transition-state theory on HSE06-D3(BJ)//r2SCAN+rVV10 run on clean Si(111)-2×2 with adatoms, reaction H2O(g) → OH* + H* (dissociative adsorption; OH goes to the Si adatom and H to the Si rest atom) at an adatom and the nearest rest atom (bare Si and bare Si), periodic cell with a 1.54 nm² cross section (remark: r2SCAN+rVV10 missed its lab check on barriers) finished: log10 of the rate constant of crossing the barrier in s⁻¹ (from the adsorbed state, 800 °C) = 11.0
r2SCAN+rVV10 + spin-orbit coupling run on Sb-for-Se substitution in a freestanding 2H-phase MoSe₂ monolayer (remark: such values missed their lab check) finished: transition level above valence band (+1/0) = -0.30 eV, transition level below conduction band (+1/0) = 1.76 eV, transition level relative to the vacuum level (+1/0) = -5.78 eV, transition level above valence band (0/-1) = 0.49 eV, transition level below conduction band (0/-1) = 0.97 eV, transition level relative to the vacuum level (0/-1) = -4.99 eV
rev-vdW-DF2//r2SCAN+rVV10 run on initially bare NiSi(010), in the setting Pnma, whose b is the shortest axis, after adsorbing 7.1 I per nm², reaction HI(g) → I(surface) + 1/2 H2(g), 1.13 nm² cell (remark: not checked against measurements; a rebuilt layer, which a real surface needn't reach; the starting surface has a lower form) finished: mean reaction energy (from zero up to this coverage) = -1.43 eV
DD-RSH-CAM run on tetragonal MgF₂, Cuᵢ (remark: a lower state may be missing; a further charge may be stable; this method missed its lab check) finished: lowest stable charge = -1 e
B2GP-PLYP-D3(BJ)//ωB97X-D3(BJ) run on gaseous HfH3⁻, singlet, anion of: hafnium trihydride (remark: a ground state's spin is unsure) finished: electronic energy of the triplet relative to the singlet = 0.18 eV
PBEsol run on polar orthorhombic HfO₂ (space group 29) with cation-site Ca at 3.12% and compensating O vacancies on 1.56% of the O sublattice, biaxially strained (+3%) (111) film, one Hf₃₁CaO₆₃ special quasi-random supercell, monodomain state, direction 1 the long axis and direction 3 the polar axis, with P measured from fluorite (remark: not checked against measurements) finished: elastic constant C11 = 219 GPa, elastic constant C22 = 352 GPa, elastic constant C33 = 357 GPa, elastic constant C23 = 104 GPa, elastic constant C13 = 55 GPa, elastic constant C12 = 82 GPa
r²SCAN run on scandium-doped wurtzite GaN (33.3% of cation sites), (0001) layer biaxially strained by +3%, one quasi-random Ga₃₂Sc₁₆N₄₈ structure, one polar domain (remark: not checked against measurements) finished: elastic constant C11 = 257 GPa, elastic constant C12 = 115 GPa, elastic constant C13 = 110 GPa, elastic constant C33 = 175 GPa, elastic constant C44 = 92 GPa
r2SCAN with a full core hole run on amorphous phase of In-Ga-Zn-O with 2:2:1 cation stoichiometry, O atom (of a hydroxyl; neighbours In at 2.22 Å (which has 5 O), In at 2.28 Å (6 O), In at 2.42 Å (5 O); H at 0.973 Å; 0.97 Å from the defect) at interstitial H (charge +1; as a hydroxyl; nearest metals In at 2.6 Å, In at 2.8 Å, In at 2.9 Å, In at 3.0 Å and Ga at 3.1 Å), broadening width 1 eV, energies corrected to reproduce the experimental peak in ZnO (remark: such values missed their lab check; a learned potential made the glass) finished: onset of the O K-edge absorption (where the cross-section reaches 0.25 Mb) = 533.09 eV, centroid of the O K-edge absorption (over 528 to 548 eV) = 539.08 eV, peak energy of the O K-edge absorption (1st of 3 peaks) = 535.8 eV, peak energy of the O K-edge absorption (2nd of 3 peaks) = 538.7 eV, peak energy of the O K-edge absorption (3rd of 3 peaks) = 544.9 eV
PBEsol ΔSCF on r2SCAN+rVV10 geometries run on clean (100) surface of TiN, O atom (bonded to H, and to Ti of the surface) of intact adsorbed OH, at a coverage of 0.86/nm² (remark: its lab check passed, but had no case like this) finished: core-level O 1s binding energy (from the Fermi level, calibrated to one measured line) = 531.12 eV
RPBE//rev-vdW-DF2 run on the reaction SiBr2I* → SiBr2* + I* on Si-terminated Mo3Si(110) finished: activation barrier from the adsorbed reactant = 0.15 eV
r2SCAN on HSE06 geometries run on β-Si₃N₄, v_N, charge -2, spin 1/2, on the N site with 3 Si at a mean 1.74 Å, about Cs symmetry, nucleus: Si with 4 N at 1.71 to 1.75 Å, 5.19 Å from the atom with the most spin, mean of 2 alike (remark: the isotropic part lacks core polarization) finished: isotropic ²⁹Si hyperfine coupling a = -59.6 MHz, axial ²⁹Si hyperfine coupling b (A∥ = a + 2b) = -2.71 MHz
r²SCAN run on O_i in a-Ga₂O₃, site optimized at q = 0 to a peroxide unit, with Ga neighbors 1.89 and 2.02 Å from one O and 1.88 and 2.05 Å from the other (remark: a learned potential made the glass; not checked against measurements, and a related check on crystals missed; the RPA puts such levels lower in energy; one site in one model) finished: transition level below conduction band (0/-2) = 1.48 eV
transition-state theory on HSE06-D3(BJ)//r2SCAN+rVV10 run on amorphous MoO₃, OH coverage 4.1 nm⁻² (native MoOx model), tetrakis(dimethylamido)hafnium adsorbed on a full inhibitor layer of ethanol (bound by EtOH + OH* → C2H5O* + H2O; 3.4 per nm²), lateral cell area: 1.46 nm² (remark: not checked against measurements; one patch of a glass that a learned potential made; with estimated vibrations) finished: Arrhenius activation energy of molecular desorption (250 °C) = 1.58 eV, log10 of the rate constant of molecular desorption in s⁻¹ (150 °C) = 1.5, log10 of the rate constant of molecular desorption in s⁻¹ (250 °C) = 5.2, log10 of the rate constant of molecular desorption in s⁻¹ (350 °C) = 7.6
r2SCAN+rVV10 run on amorphous SiO2 with 4.1 OH per nm², carrying the product of O-H* + MoO2Br2 → O-MoO2Br* + HBr, H2 adsorbed, 1.45 nm² cell (remark: not checked against measurements; one patch of a glass that a learned potential made; the slab has a lower form) finished: molecular adsorption energy (negative if bound) = -0.13 eV
rev-vdW-DF2 run on formation of HF* and Zn* from ZnF* and H* on Mo(110) (remark: this method missed its lab check; probably too high; only an estimate, as no saddle converged) finished: activation barrier from the separately adsorbed reactants = 1.58 eV
PBEsol on r2SCAN geometries run on NiAl [Pm-3m], W migration by the vacancy mechanism, on Ni's site, paired with a vacancy of Ni, rich limits set by the pure elements or spontaneous vacancies, ignoring other compounds (remark: the same calculation in r2SCAN missed its lab check; an upper bound; diffusion in real samples may be far faster) finished: activation energy of diffusion with equilibrium vacancies (Ni-rich) = 3.68 eV, activation energy of diffusion with equilibrium vacancies (Al-rich) = 2.57 eV
HSE06 ΔSCF on r2SCAN geometries run on C-type Sc₂O₃, N_O-v_O complex, charge +1, atom: Sc with 1 N at 1.99 Å and 4 O at 2.02 to 2.14 Å, 2.0 Å from the defect (remark: such values missed their lab check, which had only other elements) finished: core-level Sc 2p binding-energy shift (relative to the same site in the perfect crystal) = -0.91 eV, core-level Sc 2p binding-energy shift (relative to the mean over Sc's sites in the perfect crystal) = -0.94 eV
r2SCAN+rVV10 run on ferroelectric orthorhombic (Pca2_1) Hf₀.₅Zr₀.₅O₂(111) sandwiched between short-circuited Cu(111) electrodes, 6 cation planes thick, ordered alloy, fcc Cu strained to fit the film, abrupt single-domain model, polarization counted from cubic fluorite, at the interface that the polarization points away from (remark: not checked against measurements; the electrode is strained by up to 5.7%) finished: areal density of contacts from the film's O to the electrode's Cu = 8.8 per nm², shortest length of contacts from the film's O to the electrode's Cu = 1.98 Å, mean length of contacts from the film's O to the electrode's Cu = 2.08 Å, areal density of contacts from the film's Hf to the electrode's Cu = 15.5 per nm², shortest length of contacts from the film's Hf to the electrode's Cu = 3.08 Å, mean length of contacts from the film's Hf to the electrode's Cu = 3.38 Å
HSE06 ΔSCF on r2SCAN geometries run on amorphous In-Ga mixed oxide with a molar In-to-Ga ratio of 1:5, Ga atom (neighbours O at 1.91, 1.93, 2.00 and 2.10 Å; H at 1.57 Å; nearest metal Ga at 3.09 Å; 1.57 Å from the defect) at an O vacancy holding one H (charge -1; as H on metal; the missing O was bonded to 1 In and 2 Ga; nearest metals Ga at 1.9 Å, In at 2.0 Å, Ga at 2.4 Å, Ga at 3.4 Å and Ga at 3.6 Å) (remark: not checked against measurements; a learned potential made the glass; metals trap two of the electrons, and in HSE06 such forms are almost never as stable as charge +1; without the cell's charged background, about 0.2 eV higher per unit of positive charge) finished: core-level Ga 2p binding-energy shift (relative to its element's mean in the defect-free film) = -0.18 eV
r²SCAN run on polar o-ZrO₂ co-doped on the cation sublattice with Y (6.25%) and Ta (6.25%), biaxially strained (0%) (001) film, one Zr₂₈Y₂Ta₂O₆₄ special quasi-random supercell, monodomain state, direction 1 the long axis and direction 3 the polar axis, with P measured from fluorite (remark: not checked against measurements) finished: piezoelectric constant e33 = -1.52 C/m², piezoelectric constant e31 = -2.05 C/m², piezoelectric constant e32 = -1.88 C/m², piezoelectric constant e15 = -0.31 C/m², piezoelectric constant e24 = 0.77 C/m²
r2SCAN ΔSCF on r2SCAN+rVV10 geometries run on clean (100) surface of MgO, surface Mg atom (bonded to 5 O; 2.2 Å below the adsorbate-free surface's top heavy atom) beside intact adsorbed Si2Cl6, at a coverage of 0.71/nm² (remark: its lab check passed, but had no case like this; a bond of the surface opens) finished: core-level Mg 2p3/2 binding-energy shift (relative to the substrate's own line) = 0.47 eV, initial-state part of the Mg 2p3/2 shift (relative to the substrate's own line) = 0.50 eV, final-state (screening) part of the Mg 2p3/2 shift (relative to the substrate's own line) = -0.03 eV
RPBE-D3//r2SCAN+rVV10 run on AlMe3 adsorbed on hydroxylated monoclinic HfO2(-111), with 2.3 terminal OH, 2.3 bridging OH and 2.3 H2O per nm², undissociated, 0.76 molecules/nm² (remark: not checked against measurements; a bond of the surface opens) finished: adsorption energy (against half a free Al2Me6 molecule) = -0.87 eV
r2SCAN-D4//PBE0-D3(BJ) run on gas-phase reaction V(NH2)4 → V(NH2)3 + NH2 (remark: not checked against measurements) finished: bond dissociation enthalpy at 298 K = 333.9 kJ/mol
HSE06 (partly with r2SCAN force constants) + T-matrix and Boltzmann transport run on zinc indium gallium oxide ZnInGaO₄ [R3m, #160], Co_In, 1 × 10²⁰ neutral defects per cm³, ordered configuration, averaged over crystal directions (remark: the same calculation in r2SCAN missed its lab check; the real, disordered material conducts heat much less well; probably a little high, from the phonon mesh) finished: reduction of the lattice thermal conductivity at 300 K = 6.8 %, added thermal resistivity at 300 K = 2.9 m K/kW